We ran r2SCAN+rVV10//rev-vdW-DF2 on CHCHCHCHCH adsorbed on Al/Rh-terminated RhAl(110) (remark: the same calculation in rev-vdW-DF2 missed its lab check) and found that its ΔE$_{form}$ (ref. CH$_{4}$(g) and H$_{2}$(g)) is 6.40 eV.